## B1 ZnO(001), t_film = 10.8 Å
PBE+D3(BJ) results
electron affinity χ: 4.50 eV
experimental value: ZnO (P63mc): electron affinity 4.2 eV